We ran r2SCAN on Zn3Mo6GeN2 (R32) and found that its formation energy from the elements is -0.15 eV atom⁻¹. We ran r2SCAN+rVV10 on Cs2K2Mg3F10 (I4/mmm) and found that its formation energy from the elements is -3.48 eV atom⁻¹. When In2PbBaGe8N14 (Cm) is calculated with r2SCAN, the formation energy from the elements is -0.21 eV atom⁻¹. When α-lithium iridate is calculated with r2SCAN, the formation energy from the elements is -1.56 eV atom⁻¹. When V4Se3S (P-6m2) is calculated with r2SCAN, the formation energy from the elements is -1.11 eV atom⁻¹. We ran r2SCAN on Mg2Ta2Mo3Si2N10 (R3m) and found that its formation energy from the elements is -1.08 eV atom⁻¹. We ran r2SCAN+rVV10 on CdAsSe2Br (C2/m) and found that its formation energy from the elements is -0.49 eV atom⁻¹. When cadmium dichloride (P-3m1) is calculated with r2SCAN+rVV10, the formation energy from the elements is -1.43 eV atom⁻¹. As measured, CdCl2 (R-3m) has a formation enthalpy of -391.5 kJ/mol (298 K). When NbTaS3 (P6_322) is calculated with r2SCAN, the formation energy from the elements is -1.30 eV atom⁻¹. When Ag12Te (P4/nmm) is calculated with r2SCAN+rVV10, the formation energy from the elements is 0.01 eV atom⁻¹. We ran r2SCAN on ZnRh2Te (I4/mmm) and found that its formation energy from the elements is -0.14 eV atom⁻¹. When Hf2KSe4 (P2_1/m) is calculated with r2SCAN+rVV10, the formation energy from the elements is -1.58 eV atom⁻¹. We ran r2SCAN+rVV10 on orthorhombic palladium diselenide and found that its formation energy from the elements is -0.31 eV atom⁻¹. We ran r2SCAN on TlVTeO6 (P-31c) and found that its formation energy from the elements is -1.55 eV atom⁻¹. When Zr4CaO9 (C2/m) is calculated with r2SCAN, the formation energy from the elements is -3.59 eV atom⁻¹. When W4ThBaSi4C2 (P4/mmm) is calculated with PBEsol, the formation energy from the elements is -0.35 eV atom⁻¹. When dicalcium manganate (Pbam) is calculated with HSE06, the formation energy from the elements is -2.48 eV atom⁻¹. When discandium carbide (R-3m) is calculated with r2SCAN, the formation energy from the elements is -0.58 eV atom⁻¹. When Au4Ti4C3 (P-3m1) is calculated with r2SCAN, the formation energy from the elements is -0.67 eV atom⁻¹. When Mn7Ge4 (P63/mmc) is calculated with r2SCAN, the formation energy from the elements is -0.13 eV atom⁻¹. When cadmium carbodiimide (R-3m) is calculated with r2SCAN+rVV10, the formation energy from the elements is -0.05 eV atom⁻¹. We ran r2SCAN+rVV10 on InLa2O2 (I4/mmm) and found that its formation energy from the elements is -2.68 eV atom⁻¹. We ran r2SCAN on ReUB4 (P2/m) and found that its formation energy from the elements is -0.45 eV atom⁻¹. We ran PBEsol on Bi2Al2CdZr11Sr2 (I4/mmm) and found that its formation energy from the elements is -0.37 eV atom⁻¹. When MnRaO3 (P6_3/mmc) is calculated with r2SCAN+U, the formation energy from the elements is -2.49 eV atom⁻¹. We ran r2SCAN on CuAuGa2O4 (P-6m2) and found that its formation energy from the elements is -1.42 eV atom⁻¹. When CsCuSnS3 (C2/c) is calculated with r2SCAN+rVV10, the formation energy from the elements is -0.81 eV atom⁻¹. We ran r2SCAN on Al13Ni3Ta8 (R-3m) and found that its formation energy from the elements is -0.50 eV atom⁻¹. We ran r2SCAN+rVV10 on fluorite calcium difluoride and found that its formation energy from the elements is -4.29 eV atom⁻¹. Experimentally, it has a formation enthalpy of -1219.6 kJ/mol (fluorite, 298.15 K). We ran r2SCAN+rVV10 on magnesium dioxide (Pnnm) and found that its formation energy from the elements is -1.90 eV atom⁻¹. As measured, MgO2 (Pa-3) has a formation enthalpy of -622 kJ/mol (298 K). When Ti5W4Al2B4C5 (P63/mmc) is calculated with PBEsol, the formation energy from the elements is -0.68 eV atom⁻¹. We ran r2SCANh on Be12Zn3GeSe16 (R3m) (without spin polarization) and found that its formation energy from the elements is -0.82 eV atom⁻¹.